Simulation summary

With r²SCAN, averaged at 300 K, over all directions, we obtain for MgZn4InAlO8 in Pm a mean hole mass of 2.09 mₑ.

Calculations on Ca₄CdO₅ in I4/m, no. 87 with r²SCAN, averaged at 300 K, over all directions yield a mean hole mass of 2.01 mₑ.

With r²SCAN+rVV10, without spin-orbit coupling, averaged at 300 K, over all directions, we obtain for ZrSnSi₂Se₆ in P-31c, no. 163 a mean hole mass of 0.93 mₑ.

With r²SCAN, averaged at 300 K, over all directions, we obtain for Li₂SiS₃ in Cmc2₁, no. 36 a mean hole mass of 1.45 mₑ.

Calculations on Se₂S in P2/c, no. 13 with r²SCAN, without spin-orbit coupling, averaged at 300 K, over all directions yield a mean hole mass of 1.02 mₑ.

Calculations on Pb₃Hf₂O₉F₂ in C2/c, no. 15 with r²SCAN+rVV10, averaged at 300 K yield a mean hole mass of 3.65 mₑ.

With r²SCAN+rVV10, averaged at 300 K, we obtain for Hg₆CdAs₄Br₆ in Pa-3, no. 205 a mean hole mass of 2.46 mₑ.

Calculations on Na₂GeS₃ in P2₁/c, no. 14 with r²SCAN, averaged at 300 K, over all directions yield a mean hole mass of 0.99 mₑ.

With r²SCAN, averaged at 300 K, over all directions, we obtain for calcium scandium germanate in Ia-3d, no. 230 a mean hole mass of 3.68 mₑ.

Calculations on 2H-BaNiO3 in P63/mmc with r²SCAN+U+rVV10, without spin-orbit coupling, averaged at 300 K, over all directions yield a mean hole mass of 3.18 mₑ.